DFT results

compound; space group; method; result
Rb2SrAg2H6; R-3m; r2SCAN+SOC; "valence-band spin splitting 0.00 meV; valence-band spin-splitting constant 0.00 eV Å; energy separation of the spin-split conduction bands 0.00 meV; spin-splitting coefficient αCB 0.00 eV Å"
cubic SrLa2O4; Fd-3m; r2SCAN+SOC; "valence-band spin splitting 0.00 meV; valence-band spin-splitting constant 0.00 eV Å; energy separation of the spin-split conduction bands 0.00 meV; spin-splitting coefficient αCB 0.00 eV Å"
monoclinic Sr2CaWO6; C2/m; r2SCAN+SOC; "valence-band spin splitting 0.00 meV; valence-band spin-splitting constant 0.00 eV Å; energy separation of the spin-split conduction bands 0.00 meV; spin-splitting coefficient αCB 0.00 eV Å"
AuSbOSe; P21; r2SCAN+SOC; "valence-band spin splitting 21 meV; valence-band spin-splitting constant 0.24 eV Å; energy separation of the spin-split conduction bands 24 meV; spin-splitting coefficient αCB 0.19 eV Å"
cubic Cs2SbCl7; Fm-3m; r2SCAN+SOC; "valence-band spin splitting 0.00 meV; valence-band spin-splitting constant 0.00 eV Å; energy separation of the spin-split conduction bands 0.00 meV; spin-splitting coefficient αCB 0.00 eV Å"
RbCeS2Cl; P21/m; r2SCAN+SOC; "valence-band spin splitting 0.00 meV; valence-band spin-splitting constant 0.00 eV Å; energy separation of the spin-split conduction bands 0.00 meV; spin-splitting coefficient αCB 0.00 eV Å"
monoclinic C19H19NS; P21; r2SCAN+SOC; "valence-band spin splitting 0.00 meV; energy separation of the spin-split conduction bands 0.00 meV"
monoclinic BaPb(CO3)2; C2/c; r2SCAN+SOC; "valence-band spin splitting 0.00 meV; valence-band spin-splitting constant 0.00 eV Å; energy separation of the spin-split conduction bands 0.00 meV; spin-splitting coefficient αCB 0.00 eV Å"
K2BaSn2S4; C2/m; r2SCAN+SOC; "valence-band spin splitting 0.00 meV; valence-band spin-splitting constant 0.00 eV Å; energy separation of the spin-split conduction bands 0.00 meV; spin-splitting coefficient αCB 0.00 eV Å"
TlBe2(BO3)F2; R32; r2SCAN+SOC; "valence-band spin splitting 2 meV; energy separation of the spin-split conduction bands 0.00 meV"
orthorhombic Rb2Al2P2S9; Pmn21; r2SCAN+SOC; "valence-band spin splitting 4 meV; energy separation of the spin-split conduction bands 1 meV"
triclinic lead orthosilicate (Pb2SiO4); P-1; r2SCAN+SOC; "valence-band spin splitting 0.00 meV; valence-band spin-splitting constant 0.00 eV Å; energy separation of the spin-split conduction bands 0.00 meV; spin-splitting coefficient αCB 0.00 eV Å"
triclinic Ba9Ta2(N3)N9; P-1; r2SCAN+SOC; "valence-band spin splitting 0.00 meV; valence-band spin-splitting constant 0.00 eV Å; energy separation of the spin-split conduction bands 0.00 meV; spin-splitting coefficient αCB 0.00 eV Å"
monoclinic CdH2Se2O8; P21/c; r2SCAN+SOC; "valence-band spin splitting 0.00 meV; valence-band spin-splitting constant 0.00 eV Å; energy separation of the spin-split conduction bands 0.00 meV; spin-splitting coefficient αCB 0.00 eV Å"
C6H8N2O4; P21/c; r2SCAN+SOC; "valence-band spin splitting 0.00 meV; valence-band spin-splitting constant 0.00 eV Å; energy separation of the spin-split conduction bands 0.00 meV; spin-splitting coefficient αCB 0.00 eV Å"
monoclinic dicalcium hexaborate (Ca2B6O11); P21/c; r2SCAN+SOC; "valence-band spin splitting 0.00 meV; valence-band spin-splitting constant 0.00 eV Å; energy separation of the spin-split conduction bands 0.00 meV; spin-splitting coefficient αCB 0.00 eV Å"
monoclinic C18H9BO3; C2/c; r2SCAN+SOC; "valence-band spin splitting 0.00 meV; valence-band spin-splitting constant 0.00 eV Å; energy separation of the spin-split conduction bands 0.00 meV; spin-splitting coefficient αCB 0.00 eV Å"
triclinic C20H19F; P-1; r2SCAN+SOC; "valence-band spin splitting 0.00 meV; valence-band spin-splitting constant 0.00 eV Å; energy separation of the spin-split conduction bands 0.00 meV; spin-splitting coefficient αCB 0.00 eV Å"
C12H10Br4Hg2N4; P-1; r2SCAN+SOC; "valence-band spin splitting 0.00 meV; valence-band spin-splitting constant 0.00 eV Å; energy separation of the spin-split conduction bands 0.00 meV; spin-splitting coefficient αCB 0.00 eV Å"
orthorhombic TlH2SCl; Pmma; r2SCAN+SOC; "valence-band spin splitting 0.00 meV; valence-band spin-splitting constant 0.00 eV Å; energy separation of the spin-split conduction bands 0.00 meV; spin-splitting coefficient αCB 0.00 eV Å"
rhombohedral RbTl2InCl6; R-3; r2SCAN+SOC; "valence-band spin splitting 0.00 meV; valence-band spin-splitting constant 0.00 eV Å; energy separation of the spin-split conduction bands 0.00 meV; spin-splitting coefficient αCB 0.00 eV Å"
monoclinic Na2PtH8; C2/m; r2SCAN+SOC; "valence-band spin splitting 0.00 meV; valence-band spin-splitting constant 0.00 eV Å; energy separation of the spin-split conduction bands 0.00 meV; spin-splitting coefficient αCB 0.00 eV Å"
monoclinic Na3GaSe3; P21/c; r2SCAN+SOC; "valence-band spin splitting 0.00 meV; valence-band spin-splitting constant 0.00 eV Å; energy separation of the spin-split conduction bands 0.00 meV; spin-splitting coefficient αCB 0.00 eV Å"
cubic Hf3Pd3Sb4; I-43d; r2SCAN+SOC; "valence-band spin splitting 6 meV; energy separation of the spin-split conduction bands 0.00 meV"